r²SCAN predicts that tetragonal Ga5IrLa (space group P4/mmm, #123) has an electrons per atom (filled shells, Ga 4s) of 1.1, a band centre from the Fermi level (filled shells, Ga 4s) of -6.30 eV, an electrons per atom (filled shells, Ga 4p) of 1.9 and a band centre from the Fermi level (filled shells, Ga 4p) of -3.47 eV. r²SCAN predicts that tetragonal LaPRh2Sn (space group P4/nmm, #129) has an electrons per atom (filled shells, La 5d) of 2.1, a band centre from the Fermi level (filled shells, La 5d) of -2.73 eV, an electrons per atom (filled shells, La 4f) of 0.2, a band centre from the Fermi level (filled shells, La 4f) of -1.91 eV, an electrons per atom (filled shells, Rh 4d) of 8.4 and a band centre from the Fermi level (filled shells, Rh 4d) of -2.66 eV. r²SCAN predicts that orthorhombic AlCu3La4 (space group Pmm2, #25) has an electrons per atom (filled shells, Al 3p) of 2.1 and a band centre from the Fermi level (filled shells, Al 3p) of -1.60 eV. r²SCAN predicts that rhombohedral As4P3SY8 (space group R-3m, #166) has an electrons per atom (filled shells, Y 4d) of 1.9, an electrons per atom (filled shells, As 4s) of 1.5, a band centre from the Fermi level (filled shells, As 4s) of -10.85 eV, an electrons per atom (filled shells, As 4p) of 4.0, a band centre from the Fermi level (filled shells, As 4p) of -2.72 eV and an electrons per atom (filled shells, P 3p) of 4.0. r²SCAN predicts that monoclinic CuPt3Sr3 (space group C2/m, #12) has an electrons per atom (filled shells, Pt 5d) of 9.5, a band centre from the Fermi level (filled shells, Pt 5d) of -2.62 eV, an electrons per atom (filled shells, Cu 3d) of 9.8 and a band centre from the Fermi level (filled shells, Cu 3d) of -2.74 eV. r²SCAN predicts that cubic CdIr2Se4 (space group Fd-3m, #227) has an electrons per atom (filled shells, Cd 4d) of 10, a band centre from the valence band top (filled shells, Cd 4d) of -8.77 eV, an electrons per atom (filled shells, Ir 5d) of 7.7, a band centre from the valence band top (filled shells, Ir 5d) of -2.42 eV, an electrons per atom (filled shells, Se 4p) of 4.5 and a band centre from the valence band top (filled shells, Se 4p) of -3.66 eV. r²SCAN predicts that tetragonal Ga4Sc4Y5 (space group I4/m, #87) has an electrons per atom (filled shells, Y 4d) of 1.9, a band centre from the Fermi level (filled shells, Y 4d) of -1.47 eV, an electrons per atom (filled shells, Sc 3d) of 1.8, a band centre from the Fermi level (filled shells, Sc 3d) of -1.13 eV, an electrons per atom (filled shells, Ga 4s) of 1.2 and a band centre from the Fermi level (filled shells, Ga 4s) of -6.35 eV. r²SCAN gives hexagonal AgCa3In3Si2 (space group P-62m, #189) an electrons per atom (filled shells, Si 3p) of 3.5 and a band centre from the Fermi level (filled shells, Si 3p) of -2.36 eV. r²SCAN predicts that orthorhombic BaCuGe (space group Pnma, #62) has an electrons per atom (filled shells, Ge 4p) of 3.9 and a band centre from the Fermi level (filled shells, Ge 4p) of -2.01 eV. r2SCAN+U+rVV10 gives monoclinic I4InLiMn (space group P21/m, #11) an electrons per atom (filled shells, Mn 3d) of 5.3, a band centre from the valence band top (filled shells, Mn 3d) of -4.02 eV, an electrons per atom (filled shells, In 5s) of 2.0, a band centre from the valence band top (filled shells, In 5s) of -2.75 eV, an electrons per atom (filled shells, In 5p) of 0.9 and an electrons per atom (filled shells, I 5p) of 5.5. r²SCAN gives tetragonal AgMg2Sc2 (space group I4/mmm, #139) an electrons per atom (filled shells, Sc 3d) of 2.0, a band centre from the Fermi level (filled shells, Sc 3d) of -1.39 eV, an electrons per atom (filled shells, Ag 4d) of 9.7 and a band centre from the Fermi level (filled shells, Ag 4d) of -5.52 eV. r²SCAN predicts that orthorhombic In5MgSc2 (space group Amm2, #38) has an electrons per atom (filled shells, Sc 3d) of 2.0, a band centre from the Fermi level (filled shells, Sc 3d) of -1.67 eV, an electrons per atom (filled shells, In 5s) of 1.2, a band centre from the Fermi level (filled shells, In 5s) of -5.71 eV, an electrons per atom (filled shells, In 5p) of 2.3 and a band centre from the Fermi level (filled shells, In 5p) of -3.29 eV. r2SCAN+rVV10 predicts that In3Bi (space group I4/mmm) has an electrons per atom (filled shells, Bi 6p) of 3.0 and a band centre from the Fermi level (filled shells, Bi 6p) of -2.96 eV. r2SCAN+rVV10 predicts that rhombohedral At2Lu2Sn (space group R-3m, #166) has an electrons per atom (filled shells, Sn 5p) of 3.4, a band centre from the valence band top (filled shells, Sn 5p) of -1.68 eV, an electrons per atom (filled shells, At 6p) of 5.2 and a band centre from the valence band top (filled shells, At 6p) of -3.76 eV. r²SCAN gives tetragonal CaGeIrSi2 (space group I4mm, #107) an electrons per atom (filled shells, Si 3p) of 2.8 and a band centre from the Fermi level (filled shells, Si 3p) of -4.05 eV. r²SCAN predicts that La6Co13Bi (space group I4/mcm) has an electrons per atom (filled shells, La 5d) of 2.4, a band centre from the Fermi level (filled shells, La 5d) of -1.77 eV, an electrons per atom (filled shells, La 4f) of 0.2, a band centre from the Fermi level (filled shells, La 4f) of -1.36 eV, an electrons per atom (filled shells, Co 3d) of 7.7 and a band centre from the Fermi level (filled shells, Co 3d) of -2.60 eV. r2SCAN+rVV10 predicts that monoclinic CrRbSnTe3 (space group P21/m, #11) has an electrons per atom (filled shells, Sn 5p) of 2.3, an electrons per atom (filled shells, Te 5s) of 1.8, a band centre from the valence band top (filled shells, Te 5s) of -11.33 eV, an electrons per atom (filled shells, Te 5p) of 4.6 and a band centre from the valence band top (filled shells, Te 5p) of -2.78 eV. r²SCAN predicts that Zn6Ga2Al (space group C2/m) has an electrons per atom (filled shells, Zn 3d) of 10, a band centre from the Fermi level (filled shells, Zn 3d) of -7.91 eV, an electrons per atom (filled shells, Ga 4s) of 1.3, a band centre from the Fermi level (filled shells, Ga 4s) of -5.69 eV, an electrons per atom (filled shells, Ga 4p) of 2.3 and a band centre from the Fermi level (filled shells, Ga 4p) of -4.02 eV. r²SCAN predicts that SrCuZn2 (space group R-3m) has an electrons per atom (filled shells, Cu 3d) of 9.8, a band centre from the Fermi level (filled shells, Cu 3d) of -3.07 eV, an electrons per atom (filled shells, Zn 3d) of 10 and a band centre from the Fermi level (filled shells, Zn 3d) of -7.48 eV. r²SCAN gives monoclinic EuO8RbTe2 (space group C2/c, #15) an electrons per atom (filled shells, Rb 4p) of 6.0, a band centre from the valence band top (filled shells, Rb 4p) of -8.25 eV, an electrons per atom (filled shells, Eu 5d) of 1.2, a band centre from the valence band top (filled shells, Eu 5d) of -3.05 eV, an electrons per atom (filled shells, Eu 4f) of 6.2 and a band centre from the valence band top (filled shells, Eu 4f) of -0.91 eV.